Calculated properties

DFT-PBEsol predicts that CaAgPO4 (Cmcm) has a formation energy from the elements of -2.26 eV atom⁻¹.
DFT-PBEsol predicts that monoclinic Ag5In4Sn (Cm) ((010) biaxial strain, ε = +2%) has a DOS near EF (about ±0.2 eV) of 0.325 states/eV per atom and an average in-plane stress (σxx + σyy)/2 (tensile > 0) of 1.734 GPa.
PBE+D3(BJ) gives BiVSe4 (P-6m2) a DOS near EF (about ±0.2 eV) of 0.524 states/eV per atom, a DOS spin polarization near EF of -7.28 % and a max. atomic spin moment ms of 0.996 Bohr magnetons.
rVV10 predicts that trigonal Mo2S2SeTe (P3m1) has a harmonic mean of the directional hole effective masses of 0.945 m₀.